- amorphous InGaZnO4 of low density (5.24 g/cm³), Zn atom (bonded to 4 O; 3.96 Å from the defect) at an O vacancy holding one H (charge +1; as H on metal; the missing O was bonded to 2 In and 1 Ga; nearest metals In at 2.0 Å, Ga at 2.0 Å, In at 2.1 Å, Ga at 3.0 Å and In at 3.5 Å): HSE06 on r²SCAN geometries (remark: such values missed their lab check; a learned potential made the glass) C_Q (e²qQ/h) of ⁶⁷Zn 29.9 MHz